Calculated properties

## potassium perbromate (Pnma)
DFT (r2SCAN) results
nearest neighbours (Br–O): 1.62 Å
nearest neighbours (K–O): 2.77 Å

## TaNi₁₂Ge₃ (P4/mmm)
DFT (r2SCAN) results
colour CIELAB (L*): 82
colour CIELAB (a*): 4
colour CIELAB (b*): 6
colour CIELAB (C*): 7